## gas-phase ion-pair formation e⁻ + Ni(CO)3(thf) → Ni(CO)2(thf)⁻ (as loosely held pieces) + CO⁺ + e⁻, thf: tetrahydrofuran
PBE0-D3(BJ)//ωB97X-D3(BJ) results
remark: not checked against measurements; the double hybrid and the other functionals disagree
0 K thermochemical limit for the reaction: 14.82 eV

## Cl⁻ production by DEA to gas-phase SnCl2(C2H4) with SnCl(C2H4) as the neutral fragment
B2GP-PLYP-D3(BJ)//ωB97X-D3(BJ) results
remark: not checked against measurements
0 K thermochemical limit for the reaction: 0.24 eV

## surface dissociation step AlHCl* + * → AlCl* + H* on Al/Rh-terminated RhAl(110)
harmonic transition-state theory on optB88-vdW//rev-vdW-DF2 results
remark: the same calculation in rev-vdW-DF2 missed its lab check on barriers
log10 of the reverse rate coefficient in s⁻¹ per surface site at 300 °C, for unit coverages of the reacting species: 12.0

## thermal ALD of Ir on Ir(211) from Ir(CH2CHCHCH2)Cp, then NH3, doses: 10 Pa for 2 s then 100 Pa for 10 s, with 5 s purges
a mean-field microkinetic model on rev-vdW-DF2 (worse than guessing on published processes) results
remark: this model missed its lab check; every site acts as a step edge in the model; the precursor already loosens a ligand as it lands; the model has no sink for the precursor's carbon, so any that stays limits growth; self-limited growth, with solid C favoured
net number of Ir atoms deposited per unit area per cycle at 100 °C: 0.68 atoms/nm²

## bixbyite indium oxide, Ta-on-In substitution, C2-symmetric In site, charge +2, no free-carrier scattering, 1e20 defects/cm³
HSE06 (partly with r²SCAN force constants) + T-matrix and Boltzmann transport results
remark: the same calculation in r2SCAN missed its lab check on dopants that give free carriers; the defect's scattering is probably a little low
κ_lat at 300 K with boundary scattering (L = 20 nm): 3.46 W/(m K)
κ_lat at 300 K with boundary scattering (L = 100 nm): 5.58 W/(m K)
κ_lat at 300 K with boundary scattering (L = 1000 nm): 9.24 W/(m K)

## N vacancy with added F near the interface of Al2O3 on GaN(0001), 1.5 Å into the GaN from interface 1, the Ga face, (0001), of GaN against Al2O3
HISS results
remark: one site in one model; not checked against measurements
F binding energy at fixed charge state q = 0 (free-atom reference, positive = bound): 5.21 eV
F removal energy referenced to the free atom at EF = Ev + Eg of GaN (positive if bound): 4.40 eV

## wurtzite AlN co-doped with Zn (8.33% of cation sites) and Hf (8.33% of cation sites), (0001) film at +2% biaxial strain, one quasi-random Al40Zn4Hf4N48 cell
r²SCAN+rVV10 results
density ρ: 4.249 g/cm3
ω_eff,⊥ of the polar phonons (⊥ c): 606 cm-1
effective polar phonon frequency (∥ c): 511 cm-1

## 5-ML WS2 with AbA/BaB/AcA/CbC/BcB interlayer registry, sites lettered from the bottom, anions in capitals
rev-vdW-DF2 with spin-orbit coupling results
remark: not checked against measurements
site-averaged electrostatic potential difference φ_2 − φ_1 (layers indexed bottom to top): 8.3 mV
site-averaged electrostatic potential difference φ_3 − φ_2 (layers indexed bottom to top): -59.9 mV
site-averaged electrostatic potential difference φ_4 − φ_3 (layers indexed bottom to top): -61.0 mV
site-averaged electrostatic potential difference φ_5 − φ_4 (layers indexed bottom to top): -9.1 mV

## a-InGaO (In:Ga = 1:1), Ga atom (neighbours O at 1.81, 1.85 and 1.91 Å; H at 1.60 Å; nearest metal Ga at 2.89 Å; 1.6 Å from the defect) at an O vacancy holding one H (charge +1; as H on metal; the missing O was bonded to 1 In and 2 Ga; nearest metals Ga at 1.8 Å, In at 2.0 Å, Ga at 2.7 Å, Ga at 3.0 Å and In at 3.2 Å)
r²SCAN results
remark: such values missed their lab check; a learned potential made the glass
quadrupole interaction constant C_Q of the ⁷¹Ga nucleus: -16.9 MHz
electric field gradient asymmetry parameter: 0.52

## a-GaZnO (Ga:Zn = 1:1), Zn atom (bonded to 4 O; 3.70 Å from the defect) at an O vacancy holding two H (charge +2; as one H on metal and a hydroxyl; the missing O was bonded to 2 Ga and 1 Zn; nearest metals Ga at 1.7 Å, Ga at 2.1 Å, Zn at 2.2 Å, Zn at 3.3 Å and Zn at 3.5 Å)
r²SCAN results
remark: not checked against measurements; a learned potential made the glass; without the cell's charged background, about 0.2 eV higher per unit of positive charge; with the core hole its sign may differ
initial-state ΔBE(Zn 1s) vs. the Zn mean in the defect-free film: -0.02 eV
initial-state contribution to the Zn 1s binding energy shift, referenced to the same atom with no defect present: -0.15 eV

## Si(100)-(2×1), with one H on each dimer atom, etch step (*Si)2(*SiH)SiF + HF(g) + H2O(g) → (*Si)2SiF2 + *SiH2 + H2O(g) (HF breaking the Si-Si dimer bond, with H2O as the proton's relay; biaxially strained by +2%), 1.23 nm² cell
r²SCAN+rVV10 results
ΔE_ZPE (coadsorption of both molecules, before reaction): 0.16 eV
ZPVE term in ΔEr (sep. reactants → sep. products): 0.04 eV

## AlI adsorbed on Al-terminated γ-TiAl(110)
detailed balance with unit sticking on rev-vdW-DF2 results
remark: this method missed its lab check on binding energies
log10 of the rate constant for desorption in s⁻¹ at 200 °C: -9.4
log10 of the rate constant for desorption in s⁻¹ at 300 °C: -5.0
log10 of the rate constant for desorption in s⁻¹ at 400 °C: -1.9

## rock-salt magnesium oxide, N-on-O substitution, charge +1, 2 unpaired electrons, no free-carrier scattering, 1e20 defects/cm³
HSE06 (partly with r²SCAN force constants) + T-matrix and Boltzmann transport results
remark: the same calculation in r2SCAN missed its lab check on dopants that give free carriers; the defect's scattering is probably a little low; leaves out scattering by the defect's spin or reorientation
defect contribution to the mean phonon scattering rate at 2 THz: 3.0 ns⁻¹
defect contribution to the mean phonon scattering rate at 3 THz: 16 ns⁻¹
defect contribution to the mean phonon scattering rate at 4 THz: 48 ns⁻¹
defect contribution to the mean phonon scattering rate at 6 THz: 110 ns⁻¹
defect contribution to the mean phonon scattering rate at 8 THz: 140 ns⁻¹
defect contribution to the mean phonon scattering rate at 12 THz: 130 ns⁻¹

## vitreous As2Se3, reaction As-Se + H2O → As-OH + H-Se of one molecule with one As-Se bond, at one 2.43 Å bond picked as typical, with the attacked As bonded to 3 Se, and the leaving Se to 2 As at an angle of 98° to the bond
PBE0-D3(BJ) on r²SCAN+rVV10 geometries results
remark: the same calculation in r2SCAN+rVV10 missed its lab check on reaction energies; a learned potential made the glass
energy change on reaction, starting from the free gas and the gas-free glass (negative when favoured): 0.76 eV

## the gas-phase dissociative electron attachment e⁻ + TaI5 → TaI4⁻ + I
PBE0-D3(BJ)//ωB97X-D3(BJ) results
remark: not checked against measurements
0 K thermochemical limit for the reaction: -0.39 eV

## reaction Me-amd* + O* → CH3NC(CH3)NCH2* + OH* on Rh(111), Me-amd: N,N'-dimethylacetamidinate
r²SCAN+rVV10//rev-vdW-DF2 results
remark: the same calculation in rev-vdW-DF2 missed its lab check; the slab's lower magnetic state isn't used
Ea relative to separately adsorbed reactants: 1.19 eV

## non-crystalline HfO2 with 6.7 F atoms per square nanometre, ligand transfer F* + AlCl(CH3)2 → CH3* + AlFCl(CH3), which hands CH3 to a top Hf atom (originally bonded to 5 F and 1 O), 1.19 nm² cell
HSE06-D3(BJ)//r²SCAN+rVV10 results
remark: not checked against measurements; one patch of a glass that a learned potential made; the surface is metastable, as it has a lower form
adsorption energy before reaction (negative if bound): -2.06 eV
E_rxn, isolated reactants to isolated products: 0.32 eV
reaction energy before product desorption, relative to the separated reactants: -1.43 eV
E_des of the gaseous product: 1.75 eV

## a-Si3N4 slab terminated by NH2 (4.3 nm⁻²) and NH (4.3 nm⁻²), methanethiol adsorbed, 1.16 nm² cell, gas at 10 Pa
transition-state theory on HSE06-D3(BJ)//r²SCAN+rVV10 results
remark: not checked against measurements; one patch of a glass that a learned potential made; the slab has a lower form
log10 θ_mol,eq (fractional, non-reactive) at 250 °C: -5.6

## aqueous Ge-Si scission with F⁻ as the etching species (GeH(GeH3)2-SiH3 cluster for SiGe), 3 further explicit waters, etchant at 1 mol/L, an alternative to the lowest path found, direct path with no adduct
LC-ωPBE-D3(BJ)/SMD//B3LYP-D4 results
remark: this method missed its lab check; rough, as a constrained structure stands in for a saddle; ωB97M-V's barriers for Ge and SiGe are far above those from measured etch rates
free energy of activation ΔG_act (25 °C, max. rise from reactants or any prior minimum): 197.2 kJ mol⁻¹

## polar orthorhombic (Pca21) Hf0.5Zr0.5O2 with La on 12.5% of the cation sites and Ta on 12.5% of the cation sites, stress-free, one quasi-random Hf12Zr12La4Ta4O64 cell, single domain, axis 1 the long one and 3 along the polarization as counted from fluorite
GGA-PBEsol results
remark: not checked against measurements; the polar phase is strongly distorted; uncertain, as one strain is very soft
piezoelectric strain coefficient d33: -8.4 pm/V
piezoelectric strain coefficient d31: -11.7 pm/V
piezoelectric strain coefficient d32: -2.6 pm/V
piezoelectric strain coefficient d15: -13.4 pm/V
piezoelectric strain coefficient d24: 24.3 pm/V

## antipolar orthorhombic Pbca HfO2 with an aluminum cation fraction of 6.25% and a compensating oxygen-vacancy concentration of 1.56% of O sites, clamped to the polar phase's (111) plane at +2% biaxial strain, in its own lowest orientation, one quasi-random Hf30Al2O63 cell
r²SCAN results
remark: not checked against measurements
computed energy gap (counting any defect levels): 4.47 eV

## CH3C(C)CH* → CH3C(C)C* + H* on Ru(10-15)
rev-vdW-DF2 results
C-H bond length in the transition state (breaking bond): 1.67 Å
abs(ν_imag) at the TS, rigid slab: 828 cm-1
q_Bader(ads) at the TS: -0.92 e
ZPE correction to Ea,fwd: -0.16 eV

## ZnO (hexagonal, P63mc) with 6.25% Br occupancy on the O site (2.6×10²¹ cm⁻³), periodic array of neutral dopants, at the undoped r2SCAN lattice, no spin-orbit coupling
TASK on r²SCAN geometries results
remark: the same calculation in HSE06 missed its lab check
computed energy gap change due to doping, between the band edges of host character: -0.158 eV

## an extra Sn atom in amorphous InGaZnO4, Fermi level at mid-gap
PBEsol on r²SCAN geometries results
remark: not checked against measurements; a learned potential made the glass
thermodynamically stable charge state: 4 e